Calculated properties

LDA run on Ni2AgAl3 (P4/mmm) finished: formation energy from the elements = -0.51 eV atom⁻¹
r2SCAN run on Mg4IrCu (I422) finished: formation energy from the elements = -0.28 eV atom⁻¹
SG4 run on BeZnPb2Sb3P (P1) (remark: doubtful: it includes the strain energy of another functional's geometry) finished: formation energy from the elements = 0.16 eV atom⁻¹
r2SCAN run on HgZn3O4 (P-4m2) finished: formation energy from the elements = -1.26 eV atom⁻¹
SevenNet-0 (machine-learned potential) run on AgBiO2 (C2/m) finished: formation energy from the elements = -0.83 eV atom⁻¹
HSE06 run on Ag2LiAsSe4 (I-4) finished: formation energy from the elements = -0.38 eV atom⁻¹
r2SCAN run on Sc2Te2S (C2/c) finished: formation energy from the elements = -1.62 eV atom⁻¹
optB86b-vdW run on LiRhTe2 (P-3m1) finished: formation energy from the elements = -0.60 eV atom⁻¹